Within transition-state theory on optB88-vdW//r2SCAN+rVV10, MoCl5 adsorbed on a full inhibitor layer of butylphosphonic acid (bound by BuPO3H2 → PC4H10O3* + ½ H2; 5.6 per nm²) on bare TiN(100) (1.78 nm² cell) (remark: not checked against measurements; the adsorbed precursor is ionized, so this holds only at about one per cell; with estimated vibrations) is found to have an activation energy of non-dissociative desorption at 400 °C (Arrhenius) of 1.07 eV, a log10 of the first-order rate constant for molecular desorption in s⁻¹ at 250 °C of 6.5, a log10 of the first-order rate constant for molecular desorption in s⁻¹ at 400 °C of 8.8 and a log10 of the first-order rate constant for molecular desorption in s⁻¹ at 550 °C of 10.3.